Relaxed structures from a DFT study of Ni at the (21-31) twin boundary in hcp Ru

They can include metastable forms and reference structures, such as a clean host or a free molecule. Learned potentials proposed many of the starting structures, and made any amorphous part.

A bicrystal and its third vector (NiRu167), relaxed in r2SCAN:
168
Lattice="8.6692 6.1701 -0.0142 -6.474 6.1701 0.006 -0.0331 -0.0108 24.8213" pbc="T T T"
Ru -2.414 6.281 0.58
Ru 2.634 6.28 0.574
Ru 7.682 6.28 0.575
Ru -1.918 2.56 0.929
Ru 3.13 2.562 0.915
Ru 1.704 8.73 0.915
Ru -0.533 4.719 1.59
Ru 4.514 4.719 1.586
Ru 3.088 10.889 1.591
Ru 0.552 2.306 1.689
Ru -0.875 8.476 1.69
Ru 4.173 8.476 1.69
Ru -3.016 4.413 2.418
Ru 2.03 4.413 2.404
Ru 0.605 10.583 2.403
Ru -4.116 6.793 2.52
Ru 0.931 6.793 2.513
Ru 5.98 6.793 2.513
Ru -0.16 0.363 3.276
Ru -1.586 6.533 3.269
Ru 3.462 6.532 3.263
Ru -1.246 2.757 3.492
Ru 3.801 2.757 3.478
Ru 2.375 8.927 3.478
Ru 1.273 2.464 4.165
Ru -0.153 8.632 4.164
Ru 4.895 8.633 4.163
Ru -4.865 4.868 4.273
Ru 0.183 4.868 4.262
Ru 5.23 4.867 4.254
Ru -2.341 4.576 5.009
Ru 2.707 4.576 4.995
Ru 1.28 10.747 4.995
Ru -3.406 6.974 5.145
Ru 1.642 6.972 5.14
Ru 6.691 6.973 5.139
Ru 0.544 0.514 5.858
Ru -0.884 6.683 5.859
Ru 4.165 6.682 5.858
Ru -0.535 2.931 6.027
Ru -1.963 9.103 6.023
Ru 3.087 9.102 6.021
Ru 1.991 2.62 6.74
Ru 0.568 8.79 6.734
Ru 5.619 8.791 6.737
Ru -4.134 5.041 6.894
Ru 0.912 5.039 6.88
Ru 5.96 5.039 6.875
Ru -1.609 4.753 7.648
Ru 3.433 4.754 7.637
Ru 2.012 10.924 7.632
Ru -2.662 7.149 7.767
Ru 2.387 7.143 7.757
Ru 7.435 7.148 7.758
Ru -5.199 6.857 8.489
Ru -0.146 6.852 8.483
Ru 4.902 6.856 8.478
Ru 0.195 3.102 8.626
Ru -1.239 9.27 8.6
Ru 3.815 9.269 8.597
Ru -2.303 2.803 9.295
Ru 2.732 2.806 9.288
Ru 1.322 8.967 9.27
Ru -3.444 5.182 9.54
Ru 1.602 5.171 9.547
Ru 6.655 5.183 9.525
Ru 4.125 4.894 10.248
Ru -0.929 4.9 10.259
Ru 2.696 11.065 10.254
Ru -0.539 1.107 10.385
Ru -1.965 7.278 10.368
Ru 3.087 7.273 10.364
Ru -4.478 7.073 11.035
Ru 0.577 7.055 11.03
Ru 5.636 7.067 11.029
Ru 0.933 3.236 11.146
Ru -0.481 9.382 11.084
Ru 4.572 9.39 11.083
Ru 3.398 2.927 11.82
Ru 1.973 9.092 11.824
Ru -1.623 2.944 11.878
Ru -2.848 5.436 12.205
Ru 2.206 5.439 12.19
Ru 7.266 5.426 12.181
Ru -5.537 6.041 12.987
Ru -0.493 6.012 12.967
Ru 4.561 6.064 12.954
Ru -1.014 9.793 13.325
Ru 4.045 9.768 13.332
Ni 0.416 3.639 13.413
Ru -0.944 1.439 13.998
Ru -2.364 7.601 13.977
Ru 2.67 7.598 13.984
Ru 2.964 3.826 14.074
Ru -2.049 3.852 14.086
Ru 1.571 10.006 14.086
Ru 1.536 1.747 14.769
Ru 0.099 7.913 14.791
Ru 5.146 7.92 14.808
Ru -3.847 5.535 14.932
Ru 1.197 5.529 14.925
Ru 6.263 5.556 14.895
Ru 3.726 5.783 15.639
Ru -1.327 5.785 15.651
Ru 2.298 11.952 15.658
Ru -0.238 3.395 15.851
Ru -1.682 9.561 15.861
Ru 3.375 9.565 15.879
Ru -2.763 3.688 16.57
Ru 2.283 3.691 16.566
Ru 1.948 7.445 16.638
Ru -3.1 7.456 16.646
Ru 7.001 7.456 16.647
Ru 0.854 9.859 16.556
Ru 0.852 1.575 17.376
Ru -0.579 7.747 17.381
Ru 4.47 7.744 17.388
Ru -4.559 5.348 17.544
Ru 0.489 5.349 17.527
Ru 5.536 5.351 17.521
Ru 3.016 5.639 18.247
Ru -2.033 5.643 18.264
Ru 1.588 11.811 18.251
Ru -0.953 3.223 18.419
Ru 4.093 3.221 18.414
Ru 2.667 9.392 18.419
Ru -3.483 3.534 19.14
Ru 1.562 3.533 19.125
Ru 0.135 9.702 19.125
Ru -3.831 7.284 19.276
Ru 1.218 7.284 19.271
Ru 6.266 7.284 19.271
Ru 0.119 1.399 20.022
Ru -1.308 7.568 20.025
Ru 3.74 7.567 20.027
Ru 4.795 5.176 20.143
Ru -5.302 5.176 20.165
Ru -0.255 5.176 20.151
Ru -2.768 5.47 20.883
Ru 2.281 5.47 20.869
Ru 7.327 5.47 20.864
Ru -1.681 3.054 21.001
Ru 3.367 3.053 20.987
Ru 1.939 9.222 20.987
Ru 0.816 3.349 21.672
Ru -0.61 9.521 21.672
Ru 4.438 9.52 21.673
Ru -4.519 7.14 21.927
Ru 0.528 7.14 21.922
Ru 5.576 7.14 21.922
Ru -0.562 1.256 22.664
Ru 4.096 5.038 22.747
Ru -1.989 7.426 22.658
Ru 3.059 7.425 22.653
Ru -0.951 5.039 22.751
Ru 2.67 11.209 22.752
Ru -3.494 5.266 23.434
Ru 1.553 5.265 23.42
Ru 6.601 5.266 23.415
Ru -2.426 2.933 23.492
Ru 2.621 2.932 23.478
Ru 1.196 9.103 23.479
Ru 0.168 3.229 24.247
Ru -1.258 9.399 24.247
Ru 3.791 9.4 24.248
Ru -5.171 6.873 24.606
Ru -0.121 6.872 24.602
Ru 4.926 6.874 24.601
